Relaxed structures from a DFT study of these cases:
- an O vacancy with added 2 H near the interface of amorphous HfO2 on amorphous InGaZn4O7
- an O vacancy near the interface of amorphous HfO2 on amorphous InGaZn4O7

They can include metastable forms and reference structures, such as a clean host or a free molecule. Learned potentials proposed many of the starting structures, and made any amorphous part.

A periodic cell (Ga11Hf40In11O156Zn44, charge +2), relaxed in HSE06:
262
Lattice="11 0 0 0 11 0 0 0 26.5684" pbc="T T T"
O 4.378 8.574 0.243
O 10.966 7.111 0.568
O 2.937 6.424 0.68
In 1.369 2.513 0.843
O 9.686 9.482 0.851
O 6.724 8.931 0.996
Zn 0.164 10.741 1.02
Zn 7.305 7.059 1.098
O 6.14 5.499 1.314
Zn 5.798 1.827 1.517
O 1.172 4.471 1.459
Zn 2.845 8.32 1.516
O 1.847 9.932 1.547
O 5.133 10.992 1.522
In 7.941 10.486 1.594
O 10.777 1.548 1.999
Zn 4.383 5.896 2.041
Zn 3.281 0.083 2.172
Zn 10.113 7.935 2.174
O 7.729 1.412 2.297
O 2.523 1.91 2.518
O 5.207 3.296 2.616
Zn 5.457 9.071 2.584
O 8.818 4.058 2.698
Zn 6.83 4.308 2.721
Ga 9.227 2.3 2.82
O 8.412 7.181 2.765
Zn 1.451 5.476 2.979
O 4.186 7.654 2.971
O 7.004 9.91 3.6
Zn 0.898 1.693 3.663
O 3.242 5.298 3.706
O 0.046 6.488 3.736
In 3.623 3.125 3.891
O 10.165 9.158 3.951
O 3.964 10.491 3.966
In 8.987 5.624 4.106
Zn 8.166 8.588 4.363
Zn 5.735 0.144 4.458
O 9.903 1.847 4.559
O 7.037 4.808 4.64
O 2.11 8.326 4.58
Ga 3.479 6.983 4.736
Ga 0.329 7.982 4.812
Zn 10.141 10.892 4.931
O 1.225 0.262 5.008
O 5.004 2 5.06
O 1.705 3.041 5.078
Ga 2.664 10.024 5.131
Zn 6.312 3.312 5.543
O 8.182 7.107 5.609
Zn 0.994 4.753 5.846
O 4.915 7.369 5.824
O 10.034 4.856 5.872
Zn 6.402 6.119 6.026
Zn 9.472 2.987 6.2
O 2.309 6.075 6.286
Ga 1.264 1.66 6.402
O 8.954 10.39 6.355
O 5.951 10.78 6.438
O 10.973 7.907 6.598
Zn 4.619 1.245 6.816
O 7.684 2.352 6.801
O 5.291 4.553 6.893
Zn 5.099 8.974 6.929
O 3.186 9.729 6.874
Ga 7.614 0.426 7.01
In 9.362 6.525 7.231
O 2.799 1.385 7.358
O 0.387 0.289 7.513
O 0.097 2.815 7.502
Zn 3.649 5.372 7.548
Zn 10.329 9.547 7.582
Zn 1.535 7.411 7.934
O 7.616 5.519 8.03
Ga 2.259 10.698 8.307
In 6.499 3.672 8.434
O 5.136 2.086 8.532
O 10.948 6.032 8.642
O 5.969 8.364 8.656
O 7.504 0.155 8.815
O 9.207 8.181 8.817
O 1.147 9.231 8.868
Ga 0.03 1.507 8.958
Zn 0.559 4.24 9.026
O 2.531 4.253 8.962
O 3.236 6.977 8.97
Zn 3.191 2.408 9.178
Zn 5.592 0.511 9.515
O 3.856 10.524 9.453
In 6.704 6.487 9.629
Zn 4.218 8.567 9.643
O 1.69 1.113 9.748
In 7.56 9.339 9.907
O 5.318 4.932 9.986
Ga 10.133 6.987 10.045
O 10.028 0.466 10.135
O 10.413 3.184 10.224
O 7.297 3.057 10.359
Zn 8.081 1.246 10.52
In 3.238 5.53 10.516
In 0.093 9.661 10.644
O 8.689 6.069 10.768
O 3.852 2.216 11.12
O 0.514 7.576 11.086
O 6.57 10.984 11.141
Zn 8.797 4.14 11.167
O 6.592 7.867 11.178
Zn 5.531 3.367 11.325
O 9.116 9.066 11.361
In 3.331 0.09 11.477
Zn 10.667 1.824 11.624
O 3.993 8.969 11.622
O 1.922 4.75 12.066
Zn 2.229 8.182 12.101
O 1.522 10.175 12.09
O 3.968 6.441 12.242
Zn 2.423 2.867 12.269
O 8.918 1.357 12.404
Zn 8.308 7.346 12.406
Ga 5.184 7.801 12.548
Zn 8.885 10.416 12.708
O 0.912 1.856 13.022
Zn 6.28 0.166 13.06
O 5.161 3.938 13.169
O 8.361 4.174 13.159
Zn 0.55 5.713 13.165
O 4.323 0.518 13.335
O 6.593 6.984 13.526
Zn 3.486 5.069 13.597
O 9.757 6.656 13.602
Zn 6.66 4.996 13.737
O 1.614 7.383 13.707
Ga 8.451 2.46 13.854
O 7.418 9.825 13.894
Zn 0.921 10.901 13.913
O 6.708 1.889 14.033
O 10.171 9.932 14.091
O 2.889 3.033 14.251
Zn 10.838 8.139 14.302
O 4.576 8.369 14.52
Hf 4.814 2.307 14.617
O 10.955 4.603 14.746
Hf 0.894 2.788 14.948
Zn 4.064 10.308 14.879
O 9.801 2.111 15.084
O 2.183 9.777 15.096
Hf 9.245 5.626 15.447
O 3.129 5.727 15.419
Hf 6.357 7.647 15.53
Hf 2.608 7.705 15.49
O 7.034 5.687 15.642
Hf 8.592 9.83 15.595
O 1.004 0.935 15.691
O 8.558 7.755 15.736
O 4.882 0.739 16.009
O 5.026 3.698 16.052
O 0.67 7.545 16.085
O 8.405 3.888 16.214
O 7.904 0.58 16.368
O 6.672 9.384 16.537
O 10.289 9.688 16.694
O 1.785 3.323 16.758
Hf 9.06 2.124 17.035
O 5.09 7.016 16.959
Hf 1.305 10.42 16.991
Hf 3.344 4.549 17.07
Hf 6.656 4.426 17.335
O 2.765 8.77 17.322
O 9.868 5.946 17.362
Hf 6.146 0.107 17.502
Hf 10.499 7.841 17.701
O 2.174 0.752 18.134
O 10.409 0.907 18.133
O 7.389 2.672 18.158
O 10.319 3.421 18.158
O 2.884 6.119 18.278
Hf 1.025 2.294 18.527
O 4.898 4.246 18.457
Hf 4.152 7.827 18.477
O 7.567 5.586 18.673
O 8.833 8.515 18.743
O 4.934 9.826 18.671
O 0.422 9.449 18.782
O 7.647 0.134 18.927
O 5.268 1.47 19.143
O 2.388 3.748 19.218
Hf 9.416 4.944 19.21
O 0.524 7.011 19.399
Hf 9.525 10.49 19.472
O 5.715 7.441 19.839
Hf 4.288 3.191 20.069
Hf 1.902 5.586 20.102
Hf 7.277 1.841 20.22
Hf 7.74 7.737 20.252
Hf 4.455 10.916 20.328
O 8.631 3.502 20.388
O 3.002 7.549 20.422
O 0.707 1.977 20.53
Hf 1.203 8.745 20.49
O 2.524 10.268 20.466
O 9.08 1.018 20.744
O 10.961 4.697 20.669
O 8.995 6.347 20.847
O 3.44 1.58 21.079
O 5.996 3.316 21.078
O 3.651 4.955 21.15
O 8.646 9.358 21.107
O 0.022 10.333 21.098
O 6.219 0.419 21.332
Hf 10.045 2.618 21.574
Hf 4.815 7.389 21.685
Hf 1.686 0.651 21.788
O 4.698 9.45 21.808
O 10.993 7.941 22.112
O 1.486 5.967 22.244
O 6.774 8.086 22.183
Hf 10.268 5.854 22.398
O 5.868 5.866 22.614
O 7.951 2.446 22.672
Hf 9.862 9.796 22.785
O 10.932 1.151 22.91
Hf 6.648 4.008 22.926
O 1.817 9.627 22.932
Hf 6.37 10.118 22.857
O 1.886 3.334 23.038
O 10.384 3.906 23.137
Hf 3.117 4.752 23.139
O 3.606 7.194 23.32
O 8.349 5.459 23.405
Hf 1.562 7.66 23.524
O 8.233 10.803 23.463
O 4.718 3.482 23.633
O 2.394 0.99 23.746
O 8.87 8.225 23.792
Hf 7.15 7.057 24.069
O 5.717 0.565 24.2
Hf 0.64 2.452 24.443
O 10.995 6.657 24.524
Hf 7.837 1.445 24.646
O 5.915 8.805 24.553
O 10.877 9.574 24.647
Zn 9.208 4.079 24.84
Hf 4.076 1.906 24.875
O 7.254 3.52 24.928
O 2.494 5.703 24.857
Hf 1.889 10.413 24.947
O 9.616 2.03 25.051
O 5.624 6.078 25.23
O 2.24 8.412 25.284
Hf 3.966 7.162 25.502
Hf 9.863 8.083 25.646
O 3.687 0.012 25.735
O 2.438 2.858 25.658
O 0.037 4.046 25.71
O 8.186 7.013 25.908
O 0.856 0.829 26.027
Zn 5.966 4.375 26.224
Hf 5.537 10.138 26.158
O 7.324 0.259 26.252
O 5.191 2.565 26.363
Hf 1.083 5.641 26.35

A periodic cell (Ga11H2Hf40In11O156Zn44, charge +4), relaxed in HSE06:
264
Lattice="11 0 0 0 11 0 0 0 26.5684" pbc="T T T"
O 4.377 8.58 0.247
O 10.968 7.14 0.593
O 2.932 6.423 0.692
In 1.412 2.506 0.847
O 9.683 9.521 0.835
O 6.739 8.918 0.995
Zn 0.182 10.758 1.013
Zn 7.34 7.052 1.106
O 6.178 5.495 1.314
O 1.157 4.461 1.431
Zn 5.812 1.828 1.505
Zn 2.85 8.322 1.527
O 5.158 10.989 1.529
O 1.854 9.938 1.56
In 7.928 10.497 1.586
O 10.811 1.543 1.998
Zn 4.424 5.894 2.03
Zn 10.103 8.027 2.142
Zn 3.304 0.074 2.175
O 7.741 1.407 2.313
O 2.558 1.909 2.521
O 5.25 3.287 2.618
Zn 5.476 9.056 2.583
O 8.864 4.033 2.691
Zn 6.878 4.288 2.703
Ga 9.257 2.274 2.816
O 8.492 7.139 2.769
Zn 1.542 5.459 2.914
O 4.208 7.641 2.96
O 7.044 9.875 3.603
Zn 0.926 1.69 3.658
O 3.305 5.271 3.693
In 3.668 3.11 3.888
O 0.181 6.251 3.977
O 10.225 9.062 3.951
O 4.004 10.463 3.961
In 9.044 5.565 4.116
Zn 8.181 8.521 4.341
Zn 5.775 0.119 4.449
O 2.138 8.296 4.542
O 9.935 1.791 4.556
O 7.086 4.771 4.628
Ga 3.52 6.962 4.72
Ga 0.382 7.897 4.83
Zn 10.191 10.831 4.901
O 1.268 0.239 4.985
O 5.037 1.97 5.055
O 1.721 3.026 5.095
Ga 2.695 9.982 5.106
Zn 6.356 3.275 5.519
Zn 0.985 4.843 5.648
O 8.231 7.061 5.612
O 4.972 7.342 5.789
O 10.035 4.758 5.94
Zn 6.435 6.083 5.981
Zn 9.492 2.901 6.193
O 2.356 6.068 6.246
Ga 1.338 1.618 6.372
O 9.012 10.383 6.357
O 5.987 10.744 6.44
O 0.018 7.848 6.62
Zn 4.669 1.225 6.809
O 7.704 2.31 6.807
O 3.219 9.628 6.848
O 5.348 4.522 6.88
Zn 5.161 8.93 6.896
Ga 7.647 0.39 7.009
In 9.393 6.445 7.228
O 2.842 1.314 7.361
O 0.529 0.082 7.477
Zn 3.672 5.298 7.463
O 0.089 2.626 7.591
Zn 10.309 9.451 7.558
Zn 1.581 7.353 7.906
O 7.674 5.469 8.075
Ga 2.342 10.562 8.274
In 6.556 3.639 8.418
O 5.183 2.064 8.529
O 10.965 5.975 8.648
O 6.018 8.324 8.641
O 7.555 0.125 8.821
O 9.258 8.158 8.842
Ga 0.165 1.245 8.881
Zn 0.543 4.143 8.905
O 2.544 4.199 8.898
O 3.284 6.926 8.918
O 1.25 9.128 9.002
Zn 3.237 2.373 9.14
O 3.926 10.479 9.426
Zn 5.636 0.484 9.501
In 6.724 6.462 9.629
Zn 4.244 8.514 9.603
O 1.778 1.033 9.78
In 7.559 9.306 9.902
O 5.348 4.903 9.994
Ga 10.133 6.902 10.037
O 10.082 0.505 10.143
O 7.358 3.053 10.37
In 3.281 5.478 10.42
Zn 8.091 1.227 10.524
O 10.595 3.511 10.555
In 0.081 9.574 10.676
O 8.653 6.097 10.814
O 3.883 2.245 11.095
O 6.591 10.961 11.143
Zn 8.822 4.173 11.192
O 0.441 7.41 11.234
O 6.555 7.849 11.187
Zn 5.574 3.355 11.316
H 0.854 4.261 11.289
In 3.292 0.069 11.403
O 9.113 9.085 11.365
Zn 10.684 1.844 11.589
O 3.959 8.892 11.56
O 1.631 4.671 11.781
O 1.509 10.129 12.106
O 3.86 6.313 12.247
Zn 2.255 8.189 12.177
Zn 2.486 2.834 12.268
O 8.944 1.335 12.401
Zn 8.265 7.388 12.427
Ga 5.121 7.729 12.518
Zn 8.863 10.405 12.73
Zn 0.468 6.041 12.93
Zn 6.234 0.101 13.048
O 0.957 1.838 12.984
O 5.248 3.923 13.188
O 8.433 4.149 13.217
O 4.275 0.521 13.284
O 6.544 6.936 13.525
O 9.679 6.744 13.702
Ga 8.435 2.395 13.847
Zn 6.725 4.99 13.772
Zn 3.675 5.065 13.752
O 1.631 7.411 13.778
H 10.083 4.317 13.873
O 7.394 9.784 13.921
Zn 0.929 10.841 13.904
O 6.702 1.833 14.026
O 10.147 9.943 14.113
O 2.906 3.12 14.185
O 10.851 4.582 14.428
Zn 10.865 8.179 14.44
O 4.551 8.406 14.371
Hf 4.824 2.287 14.609
Zn 4.002 10.32 14.829
Hf 0.921 2.729 14.907
O 9.826 2.164 15.078
O 2.176 9.727 15.185
O 3.089 5.699 15.458
Hf 6.247 7.756 15.483
O 1.07 0.919 15.605
Hf 9.066 5.819 15.564
Hf 2.617 7.695 15.643
Hf 8.575 9.853 15.629
O 6.911 5.777 15.738
O 8.438 7.793 15.768
O 4.852 0.736 15.976
O 4.97 3.675 16.056
O 0.658 7.406 16.127
O 8.367 3.957 16.192
O 7.913 0.618 16.36
O 6.63 9.443 16.54
O 1.672 3.367 16.706
O 10.326 9.63 16.657
O 4.753 7.337 16.777
Hf 9.053 2.183 17.022
Hf 3.272 4.539 17.118
Hf 1.266 10.494 17.058
Hf 6.606 4.391 17.355
O 9.809 6.013 17.416
Hf 6.122 0.16 17.513
O 2.546 8.816 17.488
Hf 10.567 7.872 17.782
O 10.423 0.925 18.043
O 2.16 0.864 18.127
O 7.367 2.662 18.143
O 10.254 3.46 18.179
O 2.854 6.161 18.268
O 4.859 4.289 18.457
Hf 4.065 7.933 18.53
Hf 0.966 2.355 18.56
O 7.493 5.576 18.667
O 8.834 8.535 18.732
O 4.872 9.895 18.657
O 7.615 0.139 18.928
O 0.351 9.543 18.853
O 5.248 1.513 19.145
O 2.363 3.801 19.169
Hf 9.338 4.973 19.248
O 0.546 7.092 19.449
Hf 9.496 10.514 19.506
O 5.678 7.494 19.807
Hf 4.264 3.23 20.087
Hf 1.877 5.63 20.122
Hf 7.247 1.863 20.234
Hf 7.711 7.794 20.246
Hf 4.432 10.969 20.345
O 8.582 3.539 20.412
O 2.983 7.586 20.448
O 0.667 2.026 20.539
Hf 1.19 8.816 20.549
O 2.5 10.338 20.467
O 9.064 1.069 20.716
O 10.932 4.755 20.656
O 8.958 6.394 20.837
O 3.418 1.636 21.083
O 5.974 3.347 21.076
O 8.633 9.399 21.101
O 10.995 10.39 21.147
O 3.616 4.969 21.151
O 6.198 0.458 21.34
Hf 10.001 2.655 21.61
Hf 4.804 7.419 21.692
Hf 1.661 0.714 21.808
O 4.683 9.484 21.8
O 10.971 7.969 22.13
O 6.76 8.119 22.173
O 1.466 5.987 22.252
Hf 10.237 5.898 22.405
O 5.858 5.895 22.603
O 7.939 2.469 22.666
Hf 9.849 9.823 22.819
O 10.909 1.199 22.925
Hf 6.632 4.04 22.927
O 1.813 9.633 22.912
Hf 6.351 10.145 22.865
O 1.857 3.333 23.022
O 10.362 3.955 23.14
Hf 3.082 4.756 23.147
O 3.6 7.21 23.322
O 8.329 5.494 23.393
Hf 1.556 7.676 23.533
O 8.215 10.835 23.459
O 4.7 3.506 23.628
O 2.399 0.999 23.742
O 8.853 8.256 23.802
Hf 7.135 7.082 24.075
O 5.703 0.59 24.2
Hf 0.619 2.482 24.464
O 10.981 6.685 24.535
O 5.908 8.828 24.546
Hf 7.821 1.47 24.656
O 10.877 9.598 24.651
Zn 9.19 4.116 24.849
Hf 4.078 1.924 24.875
O 7.245 3.546 24.918
O 2.473 5.725 24.855
Hf 1.895 10.43 24.943
O 9.599 2.055 25.06
O 5.618 6.096 25.229
O 2.239 8.431 25.286
Hf 3.954 7.168 25.51
O 2.433 2.888 25.644
Hf 9.857 8.101 25.649
O 3.683 0.031 25.747
O 0.014 4.083 25.694
O 8.193 7.014 25.902
O 0.862 0.849 26.021
Zn 5.969 4.39 26.224
Hf 5.529 10.145 26.163
O 7.31 0.275 26.251
Hf 1.064 5.659 26.349
O 5.193 2.58 26.36

A periodic cell (Ga11Hf40In11O157Zn44), relaxed in r2SCAN:
263
Lattice="11 0 0 0 11 0 0 0 26.5684" pbc="T T T"
O 4.388 8.542 0.235
O 10.954 7.079 0.545
O 2.944 6.402 0.706
In 1.391 2.488 0.843
O 9.716 9.461 0.839
O 6.747 8.918 0.993
Zn 7.334 7.048 1.119
Zn 0.183 10.717 1.06
O 6.162 5.49 1.296
Zn 5.856 1.798 1.513
O 1.196 4.447 1.506
O 1.884 9.905 1.517
O 5.18 10.967 1.538
Zn 2.888 8.298 1.562
In 7.983 10.465 1.619
O 10.818 1.52 2.015
Zn 4.42 5.881 2.041
Zn 3.329 0.04 2.162
Zn 10.12 7.917 2.191
O 7.778 1.418 2.284
O 2.595 1.855 2.455
O 5.282 3.294 2.575
Zn 5.555 9.027 2.63
O 8.851 4.082 2.721
Zn 6.887 4.331 2.725
O 8.414 7.192 2.74
Ga 9.272 2.324 2.823
O 4.256 7.658 2.959
Zn 1.476 5.441 3.055
O 0.076 6.565 3.628
O 7.045 9.931 3.621
Zn 0.989 1.713 3.669
O 3.308 5.311 3.675
In 3.701 3.109 3.847
O 10.218 9.198 3.938
O 3.996 10.523 3.996
In 8.99 5.728 4.137
Zn 5.782 0.19 4.434
O 9.975 1.884 4.542
O 2.172 8.312 4.524
O 7.03 4.911 4.629
Ga 3.554 6.96 4.73
Zn 8.24 8.846 4.692
Ga 0.375 7.991 4.784
Zn 10.214 10.948 4.872
O 1.27 0.232 5.047
O 5.12 2.022 5.04
O 1.888 3.006 4.955
Ga 2.713 9.989 5.143
Zn 6.387 3.381 5.533
O 8.252 7.214 5.695
O 10.058 4.998 5.828
O 4.995 7.378 5.802
Zn 1.061 4.659 5.951
Zn 6.501 6.165 6.132
O 8.876 10.349 6.148
Zn 9.559 3.097 6.156
O 2.392 6.089 6.271
Ga 1.311 1.618 6.428
O 5.972 10.809 6.424
O 0.112 7.954 6.592
O 7.769 2.418 6.741
Zn 4.705 1.332 6.802
Ga 7.663 0.491 6.942
O 5.327 4.529 6.896
Zn 5.23 8.972 6.905
O 3.19 9.483 6.882
O 0.372 3.092 7.053
O 2.864 1.209 7.344
In 9.453 6.639 7.362
O 0.176 0.435 7.51
Zn 10.346 9.618 7.49
Zn 3.708 5.349 7.56
Zn 1.96 7.713 7.654
O 7.597 5.581 7.988
Ga 2.539 10.573 8.382
O 5.184 2.119 8.534
In 6.567 3.711 8.467
O 6.206 8.401 8.514
O 7.594 0.301 8.746
O 9.362 8.436 8.747
Zn 0.603 3.985 8.801
O 10.71 5.696 8.762
O 1.3 9.227 8.829
O 2.583 4.213 8.922
O 3.443 6.998 8.951
Zn 3.254 2.394 9.197
Ga 0.108 1.027 9.263
Zn 5.71 0.574 9.55
O 4.105 10.43 9.458
In 6.677 6.54 9.618
O 1.911 0.877 9.771
O 10.574 2.674 9.792
Zn 4.524 8.522 9.796
In 7.72 9.408 9.809
O 5.329 4.922 10.02
O 9.928 0.011 10.212
Zn 8.285 1.339 10.471
O 7.343 3.121 10.464
In 3.247 5.543 10.502
Ga 10.289 6.042 10.5
In 10.909 9.135 10.474
O 8.416 6.18 10.859
O 6.213 8.012 11.04
O 6.769 0.047 11.095
O 3.929 2.157 11.096
O 0.567 7.228 11.115
Zn 5.517 3.367 11.347
In 3.171 0.015 11.44
O 8.978 8.935 11.497
Zn 8.409 4.33 11.617
Zn 10.681 2.617 11.723
O 10.387 4.589 11.687
O 3.87 9.029 11.759
O 1.334 9.976 11.991
O 2.128 4.626 12.087
Zn 2.163 8.097 12.166
Zn 2.563 2.753 12.326
O 3.882 6.515 12.293
O 9.055 1.58 12.395
Zn 8.226 7.45 12.492
Zn 8.976 10.567 12.548
Ga 5.11 7.859 12.598
Zn 6.202 0.17 12.926
O 0.924 1.862 12.986
Zn 0.503 5.544 13.054
O 5.113 3.968 13.188
O 4.279 0.534 13.305
O 6.556 7.063 13.549
O 8.225 4.246 13.593
Zn 3.428 5.082 13.596
O 9.6 6.683 13.728
Zn 0.854 10.856 13.733
O 1.463 7.235 13.758
O 7.412 9.936 13.787
O 6.662 1.859 13.947
Zn 6.458 5.073 13.94
Ga 8.411 2.409 13.958
O 10.1 9.963 14.067
O 2.9 2.963 14.321
Zn 10.74 8.153 14.251
O 4.533 8.352 14.611
Hf 4.819 2.309 14.655
O 10.974 4.496 14.723
Zn 4.031 10.337 14.847
O 2.182 9.739 14.948
Hf 0.901 2.673 14.963
O 9.749 2.069 15.207
Hf 9.233 5.41 15.307
O 3.115 5.722 15.449
Hf 2.574 7.707 15.427
Hf 8.466 10.038 15.51
O 0.962 0.812 15.612
Hf 6.348 7.702 15.601
O 7.067 5.782 15.719
O 8.527 7.985 15.907
O 4.774 0.773 16.039
O 5.073 3.74 16.07
O 0.637 7.956 16.144
O 8.276 3.846 16.305
O 7.706 0.74 16.354
O 6.554 9.498 16.491
O 10.07 9.947 16.728
O 1.814 3.221 16.764
Hf 1.205 10.247 16.853
Hf 3.338 4.505 17.076
O 5.197 6.942 17.07
Hf 8.947 2.141 17.172
O 9.836 5.95 17.193
O 2.828 8.736 17.251
Hf 6.654 4.566 17.449
Hf 6.033 0.164 17.541
Hf 10.091 7.934 17.452
O 2.019 0.583 18.067
O 10.366 3.488 18.148
O 10.292 0.988 18.273
O 7.326 2.789 18.313
O 2.848 6.077 18.272
Hf 1.001 2.2 18.515
O 4.878 4.255 18.502
Hf 4.11 7.782 18.481
O 0.259 9.309 18.685
O 4.914 9.789 18.703
O 7.669 5.721 18.775
O 8.655 8.55 18.784
O 7.615 0.235 18.908
O 5.167 1.454 19.142
O 2.369 3.687 19.228
Hf 9.587 5.05 19.21
O 0.334 6.79 19.385
Hf 9.438 10.482 19.476
O 5.65 7.367 19.86
Hf 4.251 3.151 20.091
Hf 1.857 5.529 20.108
Hf 7.287 1.89 20.298
Hf 7.685 7.632 20.282
O 8.695 3.545 20.393
O 2.903 7.499 20.405
Hf 1.087 8.653 20.366
O 2.466 10.172 20.439
Hf 4.406 10.861 20.352
O 0.727 1.91 20.529
O 10.992 4.593 20.749
O 9.062 1.005 20.804
O 9.009 6.332 20.949
O 3.406 1.52 21.116
O 5.96 3.325 21.1
O 8.571 9.343 21.138
O 10.992 10.276 21.05
O 3.625 4.936 21.175
O 6.189 0.396 21.323
Hf 10.092 2.628 21.545
Hf 4.764 7.333 21.697
Hf 1.663 0.558 21.805
O 4.665 9.406 21.82
O 10.996 7.933 22.083
O 6.729 8.039 22.186
O 1.465 5.936 22.279
Hf 10.254 5.821 22.479
O 5.848 5.837 22.61
O 7.878 2.417 22.652
Hf 9.844 9.779 22.761
Hf 6.383 10.081 22.828
O 10.915 1.085 22.912
O 1.835 3.29 23.013
Hf 6.619 3.989 22.968
O 1.825 9.637 22.977
O 10.35 3.852 23.181
Hf 3.065 4.704 23.16
O 3.58 7.173 23.344
O 8.321 5.411 23.47
Hf 1.548 7.667 23.507
O 8.225 10.776 23.478
O 4.69 3.446 23.644
O 2.374 0.967 23.773
O 8.866 8.179 23.764
Hf 7.132 7.036 24.079
O 5.708 0.526 24.195
Hf 0.618 2.398 24.445
O 10.977 6.627 24.497
Hf 7.814 1.411 24.65
O 5.937 8.788 24.555
O 10.863 9.544 24.634
Hf 4.071 1.865 24.882
Zn 9.194 4.04 24.888
O 2.486 5.64 24.892
O 7.237 3.479 24.963
Hf 1.883 10.379 24.988
O 9.6 1.987 25.055
O 5.605 6.033 25.224
O 2.211 8.366 25.302
Hf 3.943 7.118 25.52
O 2.433 2.843 25.636
Hf 9.86 8.06 25.642
O 0.025 4.007 25.746
O 3.688 10.979 25.765
O 8.169 7.01 25.907
O 0.839 0.803 26.037
Hf 5.551 10.106 26.163
O 7.33 0.244 26.264
Zn 5.953 4.341 26.252
O 5.18 2.529 26.374
Hf 1.084 5.602 26.394
